Au1 Ba2 Ir1 (space group R3m) by DFT (PBEsol) => formation energy -0.3 eV per atom
Ni3 Ru1 Si2 (space group P6̄m2) by RPA@r2SCAN => formation energy -0.3 eV per atom
Fe2 Ir4 Pt3 (space group C2/m) by HSE06 hybrid DFT (remark: not the ground state; doubtful: it includes the strain energy of another functional's geometry) => formation energy -0.1 eV per atom
Al3 As6 In4 P1 (space group R3m) by r2SCAN meta-GGA => formation energy -0.5 eV per atom
Al1 Cu1 Se2 (space group Pmn2₁) by HSE06 hybrid DFT (remark: doubtful: it includes the strain energy of another functional's geometry) => formation energy -0.7 eV per atom
Ag1 Ba1 Ga3 (space group I4mm) by DFT-LDA (remark: doubtful: it includes the strain energy of another functional's geometry) => formation energy -0.4 eV per atom
Co6 Mo1 Nb1 (space group P4/mmm) by OFR2 (remark: doubtful: it includes the strain energy of another functional's geometry) => formation energy 0.0 eV per atom
Hf1 O6 Ta3 (space group R3̄) by HSE06 hybrid DFT (remark: doubtful: it includes the strain energy of another functional's geometry) => formation energy -2.8 eV per atom
Nb3Ir3Ge2Si (space group P-62m) by HSE06 hybrid DFT (remark: doubtful: it includes the strain energy of another functional's geometry) => formation energy -0.7 eV per atom
Al5 Ga2 P7 (space group R3m) by DFT (PBEsol) => formation energy -0.5 eV per atom
Co5 Cr2 Ni1 (space group I4/mmm) by PET-OMat-S (machine-learned potential) => formation energy 0.0 eV per atom
Al1 Au2 Ga1 O4 (space group R3̄m) by r2SCAN+D3(BJ)-ATM => formation energy -1.7 eV per atom
Br2 Cl2 H2 Li1 Rb1 (space group P1) by vdW-DF-C09 (remark: doubtful: it includes the strain energy of another functional's geometry) => formation energy -1.4 eV per atom
ordered Hf₀.₅Zr₀.₅O₂ (space group P2₁/c) by MACE-MPA-0+D3(BJ) (machine-learned potential) => formation energy -3.6 eV per atom
Cd6 S3 Se4 Sn1 (space group Cm) by DFT-LDA (remark: doubtful: it includes the strain energy of another functional's geometry) => formation energy -0.6 eV per atom
As2 Cu4 Sc1 (space group P4₂/mnm) by PET-OMat-S (machine-learned potential) => formation energy -0.3 eV per atom
C5 Si2 Ti1 W2 (space group P3m1) by DFT (PBEsol) => formation energy 0.2 eV per atom
Mg4 Se1 Te4 Zn1 (space group R3m) by SevenNet-l3i5 (machine-learned potential) => formation energy -0.9 eV per atom
C₆H₁₀Cl₄N₄Pt (space group P1̄) by r2SCAN+D3(BJ) => formation energy -0.3 eV per atom
Co1 Ni2 Si4 (space group R3̄m) by MACE-MPA-0 (machine-learned potential) => formation energy -0.4 eV per atom
Ag2 Si2 U1 (space group I4/mmm) by HSE06 hybrid DFT => formation energy -0.4 eV per atom
Po2 Rb2 Zn1 (space group Ibam) by DFT (PBEsol) => formation energy -0.7 eV per atom
Fe1 O6 Pb2 Sn1 (space group R3̄), R-3 order with 100% unlike pairs by r2SCAN meta-GGA (remark: doubtful: it includes the strain energy of another functional's geometry) => formation energy -1.4 eV per atom
Hf1 Se5 Te5 Ti4 (space group P3m1) by r2SCAN+rVV10 => formation energy -1.1 eV per atom